First-principles data

KTaN₂ (potassium tantalum nitride) [#122], gap: own, wavelength: 589, thickness: 500 | r2SCAN | calculated height of the onset of absorption above the band gap 0.08 eV | calculated Kane energy of the transition across the least direct gap 1.27 eV | refractive index at 589 nm 2.50 | birefringence at 589 nm 0.037
KMgSiP₂ [#12] | r²SCAN+rVV10 with independent particles and r²SCAN+rVV10's gap, where absorption reaches 1 per μm | photon energy at which absorption reaches 1 per μm 1.53 eV
dibarium silicide [#62] | r²SCAN+rVV10 | hole mass in the heaviest direction 1.17 mₑ | holes' distance to the next band at their edge 0.30 eV | electrons' least distance to the next band, among the states near their edge 0.64 eV | holes' least distance to the next band, among the states near their edge 0.19 eV | mean mass of the heavier carrier 0.43 mₑ | contrast between the electrons' and the holes' directions 3.9
SrMg₂N₂ (strontium magnesium nitride) [#164] | r²SCAN+rVV10 | density-of-states mass of the electrons 1.04 mₑ | electron mass in the lightest direction 0.40 mₑ | electron mass in the heaviest direction 0.83 mₑ | electrons' distance to the next band at their edge 2.21 eV | density-of-states mass of the holes 3.32 mₑ | hole mass in the lightest direction 1.27 mₑ
GaGe₂As [#160] | r²SCAN+D4 | density-of-states mass of the electrons 0.43 mₑ | electrons' least distance to the next band, among the states near their edge 0.21 eV | electron mass in the lightest direction 0.14 mₑ | electron mass in the heaviest direction 0.20 mₑ | electrons' distance to the next band at their edge 0.70 eV | density-of-states mass of the holes 0.75 mₑ
CsSrAs [P4/nmm], element: Sr | r²SCAN, harmonic | root-mean-square displacement of Sr along one axis at 298 K by r2SCAN 0.131 Å
Y2TaN3 [C2/m] | r2SCAN | root-mean-square Fermi velocity 6.38 10⁵ m/s
SbPI₆ [#146], window: 150 450 | r²SCAN+rVV10 | strongest Raman line between 150 and 450 cm⁻¹ 156 cm⁻¹ | scattering efficiency of the strongest Raman line between 150 and 450 cm⁻¹ 9430.0 10⁻⁹ per cm and steradian | scattering efficiency of all the Raman lines between 150 and 450 cm⁻¹, longitudinal ones aside 17929.4 10⁻⁹ per cm and steradian | share of the strongest Raman line between 150 and 450 cm⁻¹ in the spectrum's area 30 % | highest vibration at the zone centre, without the longitudinal shift 255 cm⁻¹